{"formula": "Ba2CoF6", "sg": "#64", "xc": "r²SCAN+U", "specific heat at constant volume at 298 K [J g⁻¹ K⁻¹]": 0.454}
{"formula": "ZnSiF6", "sg": "#148", "xc": "r²SCAN", "specific heat at constant volume at 298 K [J g⁻¹ K⁻¹]": 0.725}
{"formula": "C2HN3", "sg": "Cmc21", "xc": "r²SCAN", "specific heat at constant volume at 298 K [J g⁻¹ K⁻¹]": 0.714}
{"formula": "GdScS3", "sg": "#62", "xc": "r²SCAN", "specific heat at constant volume at 298 K [J g⁻¹ K⁻¹]": 0.382}
{"formula": "calcium ferrite-type SrSc2O4", "xc": "r²SCAN", "specific heat at constant volume at 298 K [J g⁻¹ K⁻¹]": 0.575}
{"formula": "Ba2Ti4O9F2", "sg": "#12", "xc": "r²SCAN", "specific heat at constant volume at 298 K [J g⁻¹ K⁻¹]": 0.513}
{"formula": "La3MnAlSe7", "sg": "#173", "xc": "r²SCAN+rVV10", "specific heat at constant volume at 298 K [J g⁻¹ K⁻¹]": 0.271}
{"formula": "MnPO4", "sg": "Pnma", "xc": "r²SCAN+U", "specific heat at constant volume at 298 K [J g⁻¹ K⁻¹]": 0.646}